DFT results

Compound, Symmetry, System, Functional, Mean U by linear response [eV], Mean V to the ligands by linear response [eV], D share of the valence-band top by PBEsol+U+V [%]
monoclinic AlNbO4, C2/m, element: Nb, PBEsol+U+V, 4.02, 1.01, 1